Ba2SrH3O3Br3 (R3) (+1% uniaxial strain along [11-20]) was studied in optB88-vdW, where its calculated smallest direct gap equals 4.075 eV.